First-principles data

## K<sub>2</sub>GeTe<sub>3</sub>O<sub>12</sub> in R-3m
HSE06 results
calculated band gap: 2.69 eV

## Rb<sub>2</sub>TiW<sub>3</sub>O<sub>12</sub> in R-3m
an optimally tuned hybrid with spin-orbit coupling results
calculated band gap: 3.98 eV

## ordered AgCd<sub>0.5</sub>Zn<sub>1.5</sub>GaS<sub>4</sub> in P1
r²SCANh results
calculated band gap: 2.67 eV

## Ag<sub>2</sub>Al<sub>5</sub> in R-3m
r2SCAN results
calculated band gap: 0.00 eV